Simulation summary

compound & space group & system & method & remark & result \\
\hline
bare TiN(100) & - & reaction WF6 → WF5* + F* at a full inhibitor layer of acetylacetone (enol) (bound by Hacac → C5H7O2* + ½ H2; 3.4 per nm²), less one molecule per cell,, 1.78 nm² cell, gas at 10 Pa & transition-state theory on optB88-vdW//r2SCAN+rVV10 & not checked against measurements; from a constrained structure, not a true saddle; the rate leaves out the wait in a deeper state, so may be far too fast; the top may be a constrained point on the way into the layer; with estimated vibrations & log10 of the reverse rate constant in s⁻¹ (400 °C) -5.9; log10 of the reaction probability per collision (400 °C) 0.0 \\
slab model of the orthorhombic Pca21 HfO2 (010) surface (free-standing, 6 cation layers) & - & top and bottom surfaces each with 1 adsorbed H2O per 26 Å² cell, polar direction c & PBEsol on r2SCAN+rVV10 geometries & not checked against measurements; sensitive to the arrangement of H & magnitude of the difference between its faces' vacuum levels 0.01 eV \\
Mo–Rh pair (neutral atoms, isolated) & - & lowest-lying electronic state obtained & scalar-relativistic r2SCAN & - & energy of the next electron configuration found above the lowest (0.4 Å apart) 0.26 eV; energy of the next electron configuration found above the lowest (0.45 Å apart) 0.30 eV; energy of the next electron configuration found above the lowest (0.5 Å apart) 0.29 eV; energy of the next electron configuration found above the lowest (0.6 Å apart) 0.19 eV; energy of the next electron configuration found above the lowest (0.7 Å apart) 0.08 eV; energy of the next electron configuration found above the lowest (0.8 Å apart) 0.61 eV \\
amorphous InGaZnO4 (a-InGaZnO4) & - & O atom (bonded to 1 Ga and 3 Zn; to 1 Ga and 2 Zn without the defect; 3.09 Å from the defect) at interstitial H (charge -1; as H on metal; nearest metals Zn at 1.6 Å, Ga at 1.7 Å, Zn at 3.0 Å, Zn at 3.2 Å and Ga at 3.3 Å) & HSE06 on r2SCAN geometries & such values missed their lab check; a learned potential made the glass; usually not the lowest form at this charge & quadrupole coupling C_Q of ¹⁷O 3.57 MHz \\
reaction Ir(acac)(CO)* → Ir(CO)* + acac* on Al/Ir-terminated IrAl(110) & - & acac: acetylacetonate & r2SCAN+rVV10//rev-vdW-DF2 & this method puts whole depositions too far uphill & reaction energy (each species adsorbed separately) 0.21 eV \\
OH-terminated α-cristobalite SiO2(101) bearing 4.9 single Si–OH groups per square nanometer & - & surface O atom (bonded to H and Si, and to Ta of the adsorbate; donating an H bond to O; 0.1 Å below the adsorbate-free surface's top heavy atom) beside intact adsorbed Ta(OEt)5, surface coverage 0.61 nm⁻² & r2SCAN+rVV10 & - & bond length O-H 1.00 Å; bond length O-Si 1.65 Å; bond length O-Ta (to the adsorbate) 2.29 Å; hydrogen-bond length from H to its acceptor (donated to O) 1.72 Å \\
the gas-phase dissociative ionization e⁻ + CF3CH=CHF → CHFCHCF2⁺ + F + 2 e⁻ & - & parent molecule: (E)-1,3,3,3-tetrafluoropropene & r2SCAN-D4//ωB97X-D3(BJ) & - & thermochemical threshold energy at 0 K 12.35 eV \\
first transition state in the aqueous cleavage of the Si-O bond of SiF2-O in the ring SiF2O(SiH2O)4 (a cluster model of SiO2) by HF & - & 3 further explicit waters, etchant at 1 mol/L, associative path; at this point: Si-F forms and H transfer & ωB97M-V/SMD//B3LYP-D4 & - & Si-O Wiberg bond order (bond to the leaving group) 0.74; intrinsic atomic orbital charge on the central Si 2.03 e; intrinsic atomic orbital charge on the leaving O -1.01 e; Si-F Wiberg bond order (forming bond) 0.16 \\
beta-Si3N4 & - & Ir_Si center, ground-state configuration in each charge state & HSE06 hybrid DFT & the supercell may bias an open shell's anisotropy; not checked against measurements & change in formation energy at a hydrostatic volume change of -1.5% (charge 0) 145 meV; change in formation energy at a hydrostatic volume change of +1.5% (charge 0) -148 meV; change in formation energy at -2% biaxial strain in the (001) plane (charge 0) 263 meV; change in formation energy at +2% biaxial strain in the (001) plane (charge 0) -331 meV; change in formation energy at -1% strain under uniaxial stress along [100] in the most favourable orientation (charge 0) -47 meV; change in formation energy at +1% strain under uniaxial stress along [100] in the most favourable orientation (charge 0) -178 meV \\
the gas-phase dissociative electron attachment e⁻ + RuCp(CO)2 → Ru(CO)2⁻ + Cp & - & - & ωB97M-V//ωB97X-D3(BJ) & not checked against measurements & thermochemical threshold energy at 0 K 2.98 eV \\
orthorhombic Rh2Si & Pnma, no. 62 & (101) surface, outer planes as cut: Rh/Si/Si/Rh at depths of 0.0/0.2/1.3/1.5 Å, axes: 5.5 × 3.9 × 7.4 Å & optB88-vdW//rev-vdW-DF2 & not checked against measurements & work function 4.77 eV \\
YAl3N4 & Cm & Cr on Y's site, an ordered alloy & r2SCAN with HSE06 band edges & a charge may not be stable; the carriers may be the host's own; this method missed its lab check & highest stable charge 3 e \\
orthorhombic YIrGe2 & Immm, no. 71 & structure optimized with r2SCAN, axes chosen so that c > b > a & HSE06 hybrid DFT & - & mean Fermi velocity 6.44 ×10⁵ m/s \\
Al_Si in RhSi(011) (MnP type, Si termination, depth 1.4 Å) & - & cell edges b₀ < a₀ < c₀ & rev-vdW-DF2 & - & height of Al above the clean surface's top atoms -1.43 Å; displacement of Al from the lattice site 0.06 Å; distance from Al to the nearest Rh 2.44 Å; distance from Al to the nearest Si 2.56 Å; Bader charge of Al 1.85 e; largest displacement of a host atom 0.10 Å \\
interstitial H in amorphous In-Ga-Zn oxide (In:Ga:Zn = 10:1:1) & - & - & DD-PBE0 & a learned potential made the glass; not checked against measurements; in r2SCAN it would probably ionise first at some sites & standard deviation over sites of the lowest single-hop barrier (charge -1, H moves among the metals) 0.42 eV \\
reaction Ru(acac)2(CO)2* → Ru(acac)2(CO)* + CO* on Ru(0001) precovered with 5.7 NH per nm² & - & 1.59 nm² cell, acac: acetylacetonate & RPBE//rev-vdW-DF2 & any barrier to entering the layer is left out & energy of the transition state relative to the gas-phase reactant 1.48 eV \\
4H-SiC & - & Mg_Si-O_i associate, 4H polytype, charge 0, Cs symmetry, local vibrational mode: the only one, mainly a stretch of C-O & PBEsol at r2SCAN's lattice & - & harmonic wavenumber 1295 cm-1 \\
cleavage of CH2N(C)CHC* into CH2NC* and CHC* on δ-Ni2Si(100) terminated by Ni (axis convention b < a < c) & - & - & harmonic transition-state theory on rev-vdW-DF2 & this method missed its lab check on barriers & log10 of the forward rate constant in s⁻¹ (200 °C) 6.8; log10 of the forward rate constant in s⁻¹ (300 °C) 7.9; log10 of the forward rate constant in s⁻¹ (400 °C) 8.8; log10 of the backward rate constant in s⁻¹ (300 °C, per site at unit coverages) 0.5 \\
wurtzite GaN with Sr on 4.17% of the cation sites and Ti on 4.17% of the cation sites & - & stress-free, one quasi-random Ga44Sr2Ti2N48 cell & DFT (PBEsol) & not checked against measurements & electromechanical coupling kt² 1.8 % \\
O2/Rh(111) adsorption system & - & - & detailed balance with unit sticking on r2SCAN+rVV10//rev-vdW-DF2 & the same calculation in rev-vdW-DF2 missed its lab check on binding energies; some starts fell apart, so it may be short-lived; the slab's lower magnetic state isn't used & log10 of the desorption rate constant in s⁻¹ (200 °C) -1.1; log10 of the desorption rate constant in s⁻¹ (300 °C) 2.0; log10 of the desorption rate constant in s⁻¹ (400 °C) 4.1 \\
amorphous indium-zinc oxide (2:1 In:Zn) & - & O atom (bonded to 3 In and 1 Zn; 3.29 Å from the defect) at an O vacancy holding one H (charge -1; as H on metal; the missing O was bonded to 3 In and 1 Zn; nearest metals Zn at 1.8 Å, In at 1.8 Å, In at 2.2 Å, Zn at 2.9 Å and In at 3.2 Å) & r2SCAN meta-GGA & not checked against measurements; a learned potential made the glass; it may ionize in a larger cell; metals trap two of the electrons, and in HSE06 such forms are almost never as stable as charge +1; without the cell's charged background, about 0.2 eV higher per unit of positive charge; with the core hole its sign may differ & initial-state O 1s binding-energy shift (relative to its element's mean in the defect-free film) 0.23 eV; initial-state O 1s binding-energy shift (relative to the same atom without the defect) -0.04 eV \\
hydrogenated amorphous SiCN with 39 atomic percent hydrogen (simulated as Si36N22C28H54) & - & reaction Si-C + HF → Si-F + H-C of one molecule with one Si-C bond, at one 1.91 Å bond picked as typical, with the attacked Si bonded to 1 N and 3 C, and the leaving C to 4 Si at angles of 99°, 102° and 108° to the bond, at the transition state & r2SCAN+rVV10 & the glass is a bond-switching model & Bader charge of the attacked Si 2.82 e; Bader charge of the leaving C -2.45 e; Bader charge of the molecule's F -0.78 e; Bader charge of the transferred H 0.37 e \\
Mo substituting for Cu at the (101)[010] symmetric tilt grain boundary in θ-CuAl2 & - & 1.08 solute atoms per nm² & PBEsol + Landauer transport & the same calculation in r2SCAN missed its lab check on pure metals' clean boundaries; a lower structure of the clean boundary exists; may not be converged & specific resistance added to the clean boundary's 0.256 fΩ m²; specific resistance 0.894 fΩ m²; mean electron reflection probability 47.5 %; Landauer conductance per area 0.5314 ×10¹⁵ S/m² \\
gaseous Zr(NH2) & - & name: amidozirconium & r2SCAN-D4//ωB97X-D3(BJ) & not checked against measurements; a ground state's spin is unsure & vertical ionization energy 5.89 eV; adiabatic ionization energy 5.88 eV; adiabatic electron affinity 0.58 eV \\